Simulation summary

| compound | space group | system | measured | functional | remark | result |
|---|---|---|---|---|---|---|
| Hf2 N2 O1 | I4/mmm | - | - | r²SCAN | - | vibrational free energy at 50 K 68 meV atom⁻¹; vibrational free energy at 100 K 66 meV atom⁻¹; vibrational free energy at 200 K 56 meV atom⁻¹; vibrational free energy at 298 K 37 meV atom⁻¹; vibrational free energy at 600 K -53 meV atom⁻¹; vibrational free energy at 1000 K -229 meV atom⁻¹ |
| Ba1 P1 Pt1 | P2_13 | - | - | r²SCAN | - | DOS at the Fermi level (SOC included) 0.29 per eV per atom |
| Y5Ge2O12 | C2/m | - | - | r²SCAN | - | average phonon frequency 340 cm^-1; θD (from mean phonon frequency) 653 K; width of the widest forbidden frequency range between phonon bands 9 cm^-1; zero-point vibrational energy 63.3 meV atom⁻¹; specific heat capacity at constant volume cV (T = 298 K) 0.476 J/(g K) |
| half-Heusler ScPdBi | F-43m | - | - | r²SCAN+SOC | The undoped crystal's own electrons and holes change the coefficient by 10 μV/K or more up to 10¹⁹ per cm³ at 300 K, up to 10²⁰ at 600 K and up to 10²⁰ at 900 K, and the second set's often at heavier doping and lower temperature too. Those values hang on the gap, and on giving electrons and holes the same relaxation time. HSE06 gives these bands a gap of 0.24 eV | undoped electrical conductivity over relaxation time at 300 K 0.18 ×10¹⁸ per Ω m s; undoped electrical conductivity over relaxation time at 600 K 2.1 ×10¹⁸ per Ω m s; undoped electrical conductivity over relaxation time at 900 K 6.1 ×10¹⁸ per Ω m s |
| In5 Ir1 La1 | P4/mmm | - | - | r²SCAN | - | pressure derivative of the highest mode frequency 4.6 cm-1/GPa; mode Grüneisen parameter γ(ω_max) 2.06; lowest Grüneisen parameter among modes from 50 cm-1 upward 0.8; bulk modulus 78 GPa |
| lithium iron hydroxyphosphate | P-1 | - | refractive index = 1.807 (tavorite, at 589 nm, average index) | HSE06 | - | electronic contribution to the dielectric constant 3.27; optical refractive index 1.81; optical anisotropy Δn 0.067; optical reflectivity at photon energies below Eg 0.083; electronic polarizability 9.01 Å³ per formula unit |
| Ca1 Sr1 Te2 | R-3m | - | - | r²SCAN+rVV10 | without LO-TO splitting | highest Γ-point phonon frequency 198 cm^-1 |
| B2 cesium bromide | - | p-type conduction | - | r²SCAN+SOC | - | 300 K Seebeck coefficient when doped to 1e+18 carriers per cubic centimeter 647 μV/K; 300 K Seebeck coefficient when doped to 1e+19 carriers per cubic centimeter 449 μV/K; 300 K Seebeck coefficient when doped to 1e+20 carriers per cubic centimeter 258 μV/K; 300 K Seebeck coefficient when doped to 1e+21 carriers per cubic centimeter 118 μV/K |
| CuCoO2 delafossite | - | absolute temperature 300 K | - | r²SCAN+U | - | upper cut-off frequency enclosing 50% of the integrated spectral thermal conductivity κ(ω) 137 cm^-1; upper cut-off frequency enclosing 90% of the integrated spectral thermal conductivity κ(ω) 286 cm^-1 |
| YAg(CO3)2 | C2/c | holes | - | HSE06+SOC | The holes are so heavy that they may hop rather than move in bands, which the calculation assumes | 900 K Seebeck coefficient when doped to 1e+18 carriers per cubic centimeter 844 μV/K; 900 K Seebeck coefficient when doped to 1e+19 carriers per cubic centimeter 646 μV/K; 900 K Seebeck coefficient when doped to 1e+20 carriers per cubic centimeter 447 μV/K; 900 K Seebeck coefficient when doped to 1e+21 carriers per cubic centimeter 245 μV/K |
| Nb4 O5 | P4_2/nmc | - | - | r²SCAN | - | pressure derivative of the highest mode frequency 4.2 cm-1/GPa; mode Grüneisen parameter γ(ω_max) 1.48; lowest Grüneisen parameter among modes from 50 cm-1 upward -0.5; bulk modulus 247 GPa |
| La4 N2 S1 Se2 | C2/m | - | - | r²SCAN | - | one-dimensional r.m.s. amplitude of vibration of lanthanum atoms at 298 K 0.088 Å; one-dimensional r.m.s. amplitude of vibration of nitrogen atoms at 298 K 0.093 Å; one-dimensional r.m.s. amplitude of vibration of selenium atoms at 298 K 0.107 Å; one-dimensional r.m.s. amplitude of vibration of sulfur atoms at 298 K 0.096 Å |
| La1 Mn2 O12 Sr3 Ti2 | R-3m | - | - | r²SCAN+U | has imaginary modes | min. phonon freq. (imag. as negative) -234 cm^-1; high-frequency edge of the phonon DOS 839 cm^-1; highest Γ-point LO phonon wavenumber 836 cm^-1 |
| Ca3C3Se | P-6m2 | at 300 K | - | r²SCAN | - | upper cut-off frequency enclosing 50% of the integrated spectral thermal conductivity κ(ω) 79 cm^-1; upper cut-off frequency enclosing 90% of the integrated spectral thermal conductivity κ(ω) 242 cm^-1 |
| Cd1 Ga4 S1 Sb4 | R3m | - | - | HSE06+SOC | - | intrinsic carrier concentration at 300 K 3e+13 cm⁻³; intrinsic carrier concentration at 600 K 2.2e+16 cm⁻³; intrinsic carrier concentration at 900 K 3e+17 cm⁻³ |
| CsTmS2 | P63/mmc | - | - | r²SCAN and r²SCAN+rVV10 | - | static k value 11 |